Computed values

Q: What does optB86b-vdW give for Pt2CoAl (P4/mmm)?
A: The net magnetization is 0.44 μ_B/atom.

As measured, ZnS (zincblende, F-43m) has a band gap of 3.8 eV (direct).
Task: estimate the DFT-HSE06 result for 9R-ZnS (R3m).
Answer: calculated bandgap energy 3.34 eV

Q: What does DFT-r2SCAN give for Ac3LuO6 (Cm)?
A: The incompressibility is 82 GPa.

Task: estimate the DFT-HSE06 result for BaAg3Ga (I4mm).
Answer: electronic density of states near the Fermi level (within about 0.4 eV) 0.383 states/eV per atom and highest Γ-point phonon frequency of the simulation cell 169.1 cm⁻¹

Task: estimate the DFT-HSE06 result for NaLiS (F-43m).
Answer: mass density 1.756 g cm⁻³, average nearest-neighbor distance ⟨dNN⟩ 2.670 Å, lattice constant a 6.167 Å and ⟨d⟩ from the Li site to its 4 NNs 2.670 Å

Task: estimate the HLE17 result for AsSbSeTe2 (C2/m).
Answer: calculated bandgap energy 0.49 eV

Q: What does DFT-HSE06 give for Pt5Li (P4/mmm)?
A: The formation energy from the elements is -0.18 eV per atom.

Experimentally, Ta2O5 (phase not stated) has an electronic permittivity of 4.84 (refractive index squared) and a refractive index of 2.24 (single crystal, at 514.5 nm).
Task: estimate the DFT-r2SCAN result for B-Ta2O5 (C2/c).
Answer: frequency of the lowest Γ-point optical mode (negative values denote imaginary frequencies) 85.35 cm⁻¹, ε∞ (isotropic average) 5.133 and directionally averaged long-wavelength refractive index 2.266